| Crystal | Symmetry | System | Theory | Remark | Result |
|---|---|---|---|---|---|
| amorphous In-Zn-O with In:Zn = 5:1 | - | In atom (with a share of the trapped electrons; neighbours O at 2.10, 2.17 and 2.23 Å; nearest metal Zn at 2.71 Å; 3.84 Å from the defect) at interstitial H (charge -1; as a hydroxyl; nearest metals Zn at 2.4 Å, Zn at 2.4 Å, Zn at 2.5 Å, In at 2.5 Å and In at 3.1 Å) | r²SCAN | such values missed their lab check, which had only other elements; a learned potential made the glass; metals trap two of the electrons, and in HSE06 such forms are almost never as stable as charge +1; includes a lasting rearrangement of the glass | C_Q (e²qQ/h) of ¹¹⁵In -328 MHz; EFG tensor asymmetry 0.50 |
| bare AlN(10-10) | - | I atom (in H2ISi; bonded to Si, and to Al of the surface) of reacted SiH2I2 (split into H2ISi (on Al and N) and I (on Al)), coverage 1.08 per nm² | PBEsol ΔSCF on r2SCAN+rVV10 geometries | its lab check passed, but had no case like this; other products may be lower | I 3d5/2 binding energy (referenced to the vacuum level of the adsorbate-free surface, calibrated to one measured line) 625.31 eV |
| amorphous In-Ga-O with In:Ga = 2:1 | - | Ga atom (bonded to 4 O at 1.81 to 1.90 Å), pristine, quenched model 6 | HSE06 on r2SCAN geometries | such values missed their lab check; a learned potential made the glass | ⁷¹Ga quadrupolar coupling constant C_Q 20.1 MHz |
| stibnite Sb2S3 | Pnma | interstitial Cu | G₀W₀@r2SCAN + r2SCAN+rVV10 relaxation energies | a lower state may be missing; less sure for a partly filled d or f shell; a charge may not be stable; not converged with the cell's size; not checked against measurements | (1+/3+) CTL above the VBM 0.00 eV |
| zincite (zinc oxide) | - | copper replacing zinc (Cu_Zn), q = +1, S = 2/2, without phonon–carrier scattering, n_def = 1×10²⁰ cm⁻³ | PBEsol (partly with r2SCAN force constants) + T-matrix and Boltzmann transport | the same calculation in r2SCAN missed its lab check on dopants that give free carriers; the defect's scattering is probably a little low; leaves out scattering by the defect's spin or reorientation; the change in the bonds probably reaches beyond the atoms calculated; from a small supercell, whose images affect the defect strongly; sensitive to a small gap between the defect's levels | mean defect scattering rate of 1.5 THz phonons 5.0 ns⁻¹; mean defect scattering rate of 2 THz phonons 22 ns⁻¹; mean defect scattering rate of 3 THz phonons 28 ns⁻¹; mean defect scattering rate of 4 THz phonons 22 ns⁻¹ |
| step CH3CH2I* → C2H5* + I* on hfac-precovered Rh(111) (1.3 hfac/nm²) | - | 1.57 nm² cell, hfac: hexafluoroacetylacetonate | rev-vdW-DF2 | this method missed its lab check on clean surfaces' barriers; any barrier to entering the layer is left out; further bonds break past the saddle | transition-state energy referenced to the vapour-phase reactant -1.31 eV |
| ZrO2(-111) (monoclinic, hydroxylated, bridging OH at 4.5 nm⁻²) | - | surface Zr atom (bonded to 6 O; 1.2 Å below the adsorbate-free surface's top heavy atom) beside the adsorbed product of the step O-H* + (O)2Zr(C5H5)(NMe2)* → (O)3Zr(C5H5)* + HNMe2 (earlier: ZrCp(NMe2)3 binds at O-H and loses NMe2 as HNMe2, then the grafted group loses NMe2 as HNMe2 to another O-H), adsorbed at a surface density of 0.75 × 10¹⁴ per cm² | PBEsol ΔSCF on r2SCAN+rVV10 geometries | its lab check passed, but had no case like this; the product may have lower forms; less sure for a transition metal in a compound | Zr 3d5/2 CLS relative to the substrate component 0.51 eV |
| AlH2(N(CH3)2) adsorbed on Al-terminated D023-ZrAl3(110) | - | - | detailed balance with unit sticking on rev-vdW-DF2 | this method missed its lab check on binding energies | log10 of the rate constant for desorption in s⁻¹ at 200 °C -8.1; log10 of the rate constant for desorption in s⁻¹ at 300 °C -3.5; log10 of the rate constant for desorption in s⁻¹ at 400 °C -0.4 |